Simulation summary

With G0W0@ωB97X-D3(BJ)//ωB97X-D3(BJ), we obtain for gaseous AlH(NEtMe) (name: (ethylmethylamido)hydridoaluminium) (remark: not checked against measurements) a binding energy of occupied level 7 counted down from the HOMO, degenerate levels counted once of 12.8 eV, a binding energy of occupied level 8 counted down from the HOMO, degenerate levels counted once of 13.2 eV, a binding energy of occupied level 9 counted down from the HOMO, degenerate levels counted once of 13.6 eV, a binding energy of occupied level 10 counted down from the HOMO, degenerate levels counted once of 14.5 eV, a binding energy of occupied level 11 counted down from the HOMO, degenerate levels counted once of 15.6 eV and a binding energy of occupied level 12 counted down from the HOMO, degenerate levels counted once of 16.0 eV.